Calculated properties

An In atom (bonded to 5 O; 2.55 Å from the defect) at interstitial H (charge +1; as a hydroxyl; nearest metals In at 2.5 Å, In at 2.6 Å, Ga at 2.6 Å, Zn at 2.7 Å and In at 2.7 Å) in amorphous mixed oxide of indium, gallium and zinc in the atomic proportions 2:1:3 was studied in HSE06 on r²SCAN geometries (remark: such values missed their lab check, which had only other elements; a learned potential made the glass), where its ¹¹⁵In quadrupolar coupling constant C_Q equals 264 MHz.

An In atom (bonded to 5 O; 3.88 Å from the defect) at an O vacancy holding two H (charge +2; as one H on metal and a hydroxyl; the missing O was bonded to 4 In; nearest metals In at 1.9 Å, In at 2.0 Å, In at 2.4 Å, In at 2.6 Å and In at 3.3 Å) in amorphous In-Zn oxide (In:Zn = 2:1) was studied in DFT-r2SCAN (remark: such values missed their lab check, which had only other elements; a learned potential made the glass; includes a lasting rearrangement of the glass), where its ¹¹⁵In quadrupolar coupling constant C_Q equals 319 MHz and its EFG tensor asymmetry equals 0.60.